LaMnHfO5 (lanthanum manganese hafnium oxide) (P31m, #157) by PET-OMat, harmonic, on a structure that the potential relaxed and DFT didn't => MLIP-predicted lowest ω_opt(Γ) (< 0 if imaginary) 45 1/cm, ω_max(Γ) (MLIP, no LO-TO splitting) 673 1/cm, lowest cell-doubling zone-boundary phonon frequency (MLIP, imaginary modes shown as negative) 47 1/cm, largest imaginary phonon frequency from a machine-learning potential (given as negative, 0 if none) 0 1/cm, upper limit of the phonon spectrum predicted by an ML potential 675 1/cm, first moment of the normalised phonon DOS from a machine-learned potential 320 1/cm